Formula	Case	Functional	Remark	Net Ru growth per cycle (100 °C) [atoms/nm²]	Net Ru growth per cycle (200 °C) [atoms/nm²]
thermal ALD of Ru on Ru(0001) from [RuCl2(CO)3]2, then N2H4	doses: 10 Pa for 2 s then 100 Pa for 10 s, with 5 s purges	a mean-field microkinetic model on optB88-vdW//rev-vdW-DF2 (worse than guessing on published processes)	this model missed its lab check; depends on steps whose barriers are unknown; the model has no sink for the precursor's carbon, so any that stays limits growth; no growth of Ru; that may be false, as this functional puts deposition too far uphill	0.00	0.0061